transition-state theory on optB88-vdW//r²SCAN+rVV10 (no better than guessing on published processes) run on bare tungsten(110) versus amorphous SiO2, OH coverage 4.1 nm⁻², initial uptake of tricarbonyl(trimethylenemethane)ruthenium after the inhibitor butanal (100 Pa; a full layer wherever it stays), precursor at 10 Pa (remark: r2SCAN+rVV10 missed its lab check on sticking probabilities; first steps on ideal surfaces, not a film's selectivity; one patch of a glass that a learned potential made; the limits are for a further step that takes 1 s or no time; the reference surface relaxed to a lower form; the slab has a lower form; this approach missed its lab check on selectivity; uptake on W(110) is rough) finished: lower bound on log10(r_uptake on W(110) / r_uptake on SiO2) at 250 °C = -13.2, lower bound on log10(r_uptake on W(110) / r_uptake on SiO2) at 350 °C = -13.5, upper limit of the log10 uptake-rate ratio W(110)/SiO2 at 250 °C = -7.8, upper limit of the log10 uptake-rate ratio W(110)/SiO2 at 350 °C = -4.8